Calculated properties

LiMoSb2O8 (space group #65); r2SCAN+U shifted to the HSE06 gap; computed energy difference ΔE (absorption onset minus band gap): 1.77 eV; direct-transition absorption onset at α = 10 × 10⁴ cm⁻¹: 3.38 eV; direct absorption coefficient at 589 nm: 0.014 per μm; ideal solar cell efficiency η (thickness L = 0.5 μm, direct absorption): 5.3 %
CsNaZnTe2 (space group C2/c); r2SCAN+rVV10 shifted to the HSE06 gap; computed energy difference ΔE (absorption onset minus band gap): 0.14 eV; direct-transition absorption onset at α = 10 × 10⁴ cm⁻¹: 3.30 eV; direct absorption coefficient at 589 nm: 0.00 per μm; ideal solar cell efficiency η (thickness L = 0.5 μm, direct absorption): 6.2 %
K2Pu2SnS6 (space group C2/m); r2SCAN+rVV10 shifted to the HSE06 gap; computed energy difference ΔE (absorption onset minus band gap): 0.38 eV; direct-transition absorption onset at α = 10 × 10⁴ cm⁻¹: 1.58 eV; direct absorption coefficient at 589 nm: 22 per μm; ideal solar cell efficiency η (thickness L = 0.5 μm, direct absorption): 21.6 %
CaAg2S2 (space group P-3m1); r2SCAN shifted to the HSE06 gap; computed energy difference ΔE (absorption onset minus band gap): 0.07 eV; direct-transition absorption onset at α = 10 × 10⁴ cm⁻¹: 3.49 eV; direct absorption coefficient at 589 nm: 3.9 per μm; ideal solar cell efficiency η (thickness L = 0.5 μm, direct absorption): 23.4 %
Pu2OBr3 (space group #12); r2SCAN+rVV10 shifted to the HSE06 gap; computed energy difference ΔE (absorption onset minus band gap): 0.02 eV; direct-transition absorption onset at α = 10 × 10⁴ cm⁻¹: 1.01 eV; direct absorption coefficient at 589 nm: 3.9 per μm; ideal solar cell efficiency η (thickness L = 0.5 μm, direct absorption): 30.0 %
RaAuF6 (space group #2); r2SCAN shifted to the HSE06 gap; computed energy difference ΔE (absorption onset minus band gap): 0.05 eV; direct-transition absorption onset at α = 10 × 10⁴ cm⁻¹: 2.66 eV; direct absorption coefficient at 589 nm: 0.00 per μm; ideal solar cell efficiency η (thickness L = 0.5 μm, direct absorption): 4.3 %
Rb2KTcO4 (space group #82); r2SCAN shifted to the HSE06 gap; computed energy difference ΔE (absorption onset minus band gap): 0.40 eV; direct-transition absorption onset at α = 10 × 10⁴ cm⁻¹: 4.88 eV; direct absorption coefficient at 589 nm: 0.00 per μm; ideal solar cell efficiency η (thickness L = 0.5 μm, direct absorption): 6.4 %
La2HfN2Te2 (space group I4/mmm); r2SCAN shifted to the HSE06 gap; computed energy difference ΔE (absorption onset minus band gap): 0.44 eV; direct-transition absorption onset at α = 10 × 10⁴ cm⁻¹: 2.23 eV; direct absorption coefficient at 589 nm: 7.8 per μm; ideal solar cell efficiency η (thickness L = 0.5 μm, direct absorption): 23.4 %
Bi3InSe6 (space group P21/m); r2SCAN shifted to the HSE06 gap+SOC; computed energy difference ΔE (absorption onset minus band gap): 0.30 eV; direct-transition absorption onset at α = 10 × 10⁴ cm⁻¹: 1.69 eV; direct absorption coefficient at 589 nm: 26 per μm; ideal solar cell efficiency η (thickness L = 0.5 μm, direct absorption): 22.5 %
Cs2NaCrO4 (space group #4); r2SCAN+U shifted to the HSE06 gap; computed energy difference ΔE (absorption onset minus band gap): 0.10 eV; direct-transition absorption onset at α = 10 × 10⁴ cm⁻¹: 2.52 eV; direct absorption coefficient at 589 nm: 0.00 per μm; ideal solar cell efficiency η (thickness L = 0.5 μm, direct absorption): 3.6 %
LiSr2NH2 (space group #62); r2SCAN shifted to the HSE06 gap; computed energy difference ΔE (absorption onset minus band gap): 0.19 eV; direct-transition absorption onset at α = 10 × 10⁴ cm⁻¹: 2.80 eV; direct absorption coefficient at 589 nm: 0.00 per μm; ideal solar cell efficiency η (thickness L = 0.5 μm, direct absorption): 10.7 %
Li2CuPuCl8 (space group #2); r2SCAN+rVV10 shifted to the HSE06 gap; computed energy difference ΔE (absorption onset minus band gap): 0.09 eV; direct-transition absorption onset at α = 10 × 10⁴ cm⁻¹: 2.65 eV; direct absorption coefficient at 589 nm: 0.00 per μm; ideal solar cell efficiency η (thickness L = 0.5 μm, direct absorption): 13.2 %
KNpTiO5 (space group #15); r2SCAN shifted to the HSE06 gap; computed energy difference ΔE (absorption onset minus band gap): 0.24 eV; direct-transition absorption onset at α = 10 × 10⁴ cm⁻¹: 3.13 eV; direct absorption coefficient at 589 nm: 0.00 per μm; ideal solar cell efficiency η (thickness L = 0.5 μm, direct absorption): 4.8 %
Cs2TlAg3Cl6 (space group P4/mmm); r2SCAN+rVV10 shifted to the HSE06 gap; computed energy difference ΔE (absorption onset minus band gap): 1.83 eV; direct-transition absorption onset at α = 10 × 10⁴ cm⁻¹: 4.30 eV; direct absorption coefficient at 589 nm: 0.00 per μm; ideal solar cell efficiency η (thickness L = 0.5 μm, direct absorption): 0.5 %
germanium(II) sulfide (space group #19); r2SCAN shifted to the HSE06 gap; computed energy difference ΔE (absorption onset minus band gap): 0.16 eV; direct-transition absorption onset at α = 10 × 10⁴ cm⁻¹: 2.64 eV; direct absorption coefficient at 589 nm: 1.8 per μm; ideal solar cell efficiency η (thickness L = 0.5 μm, direct absorption): 22.0 %
Ba3SnAs4 (space group #62); r2SCAN+rVV10 shifted to the HSE06 gap; computed energy difference ΔE (absorption onset minus band gap): 0.15 eV; direct-transition absorption onset at α = 10 × 10⁴ cm⁻¹: 1.31 eV; direct absorption coefficient at 589 nm: 26 per μm; ideal solar cell efficiency η (thickness L = 0.5 μm, direct absorption): 28.0 %
niobium(IV) oxide (space group #88); r2SCAN shifted to the HSE06 gap; computed energy difference ΔE (absorption onset minus band gap): 0.32 eV; direct-transition absorption onset at α = 10 × 10⁴ cm⁻¹: 1.69 eV; direct absorption coefficient at 589 nm: 37 per μm; ideal solar cell efficiency η (thickness L = 0.5 μm, direct absorption): 23.2 %
CsOsH2Br8 (space group P-1); r2SCAN+rVV10 shifted to the HSE06 gap; computed energy difference ΔE (absorption onset minus band gap): 0.05 eV; direct-transition absorption onset at α = 10 × 10⁴ cm⁻¹: 1.81 eV; direct absorption coefficient at 589 nm: 21 per μm; ideal solar cell efficiency η (thickness L = 0.5 μm, direct absorption): 28.4 %
copper magnesium tin selenide (space group #31); r2SCAN shifted to the HSE06 gap; computed energy difference ΔE (absorption onset minus band gap): 0.07 eV; direct-transition absorption onset at α = 10 × 10⁴ cm⁻¹: 1.97 eV; direct absorption coefficient at 589 nm: 14 per μm; ideal solar cell efficiency η (thickness L = 0.5 μm, direct absorption): 30.2 %
NiPSe3 (space group C2/m); r2SCAN+rVV10 shifted to the HSE06 gap; computed energy difference ΔE (absorption onset minus band gap): 0.02 eV; direct-transition absorption onset at α = 10 × 10⁴ cm⁻¹: 2.57 eV; direct absorption coefficient at 589 nm: 0.00 per μm; ideal solar cell efficiency η (thickness L = 0.5 μm, direct absorption): 13.6 %
CeTeCl (space group #129); r2SCAN+rVV10 shifted to the HSE06 gap; computed energy difference ΔE (absorption onset minus band gap): 0.19 eV; direct-transition absorption onset at α = 10 × 10⁴ cm⁻¹: 2.39 eV; direct absorption coefficient at 589 nm: 7.3 per μm; ideal solar cell efficiency η (thickness L = 0.5 μm, direct absorption): 27.5 %
Li2PuSbSe4 (space group #10); r2SCAN shifted to the HSE06 gap; computed energy difference ΔE (absorption onset minus band gap): 0.49 eV; direct-transition absorption onset at α = 10 × 10⁴ cm⁻¹: 2.74 eV; direct absorption coefficient at 589 nm: 1.5 per μm; ideal solar cell efficiency η (thickness L = 0.5 μm, direct absorption): 18.4 %
Rb2CoPt2Se4 (space group #12); r2SCAN+rVV10 shifted to the HSE06 gap; computed energy difference ΔE (absorption onset minus band gap): 0.33 eV; direct-transition absorption onset at α = 10 × 10⁴ cm⁻¹: 2.28 eV; direct absorption coefficient at 589 nm: 2.9 per μm; ideal solar cell efficiency η (thickness L = 0.5 μm, direct absorption): 19.8 %
Pu2Cl5 (space group #15); r2SCAN+rVV10 shifted to the HSE06 gap; computed energy difference ΔE (absorption onset minus band gap): 0.02 eV; direct-transition absorption onset at α = 10 × 10⁴ cm⁻¹: 0.46 eV; direct absorption coefficient at 589 nm: 1.7 per μm; ideal solar cell efficiency η (thickness L = 0.5 μm, direct absorption): 9.5 %